Calculated properties

O vacancy close to the interface of polar 4H-SiC surfaces with nitrided SiO₂, 1.5 Å into the amorphous SiO₂ film, measured from interface 2 (C-polar (000-1) surface of 4H-SiC in contact with nitrided SiO₂), site with 2-fold coordination to Si; HSE06 (remark: one site in one model); M_tot (spin) for charge state +1: 1 μB; shortest Si-Si distance across the vacancy in charge state +1: 3.34 angstrom; largest local magnetic moment by Hirshfeld analysis, on Si, charge state +1: 0.60 μB